DFT results

Within PET-OMAD-S (machine-learned potential), In6PN5 [P31m] is found to have a bulk modulus K of 115 GPa.
Within PET-MAD-S 1.6 (machine-learned potential), trigonal B₃Al₃PSb₅ [P3m1] is found to have a bulk modulus K of 72 GPa.
Within PBEsol, In2GaAlO6 [P-6m2] is found to have a bulk modulus K of 191 GPa.
trigonal ordered W₀.₇₅Mo₀.₂₅Se₁.₇₅Te₀.₂₅ [P3m1] was studied in GFN1-xTB (tight binding), where its bulk modulus K equals 56 GPa.
orthorhombic NbTa₂N₃ [Pmc2₁] was studied in PET-OMat-S (machine-learned potential), where its bulk modulus K equals 300 GPa.
YSc2AlN4 [R-3m] was studied in PBEsol, where its bulk modulus K equals 205 GPa.
Within PBE, trigonal Mg₃SSeTe [P3m1] is found to have a bulk modulus K of 43 GPa.
trigonal MoWTaN₃ [P3m1] was studied in PET-MAD-S 1.6 (machine-learned potential), where its bulk modulus K equals 286 GPa.
Within AM05, Zn2SSe [P-4m2] is found to have a bulk modulus K of 68 GPa.
Within PBEsol, B2 CoHf (remark: not the ground state) is found to have a bulk modulus K of 166 GPa.
Within SevenNet-l3i5 (machine-learned potential), HfVN2 [P4/mmm] is found to have a bulk modulus K of 286 GPa.
hexagonal TaMoW₂S₈ [P-6m2] was studied in GFN1-xTB (tight binding), where its bulk modulus K equals 61 GPa.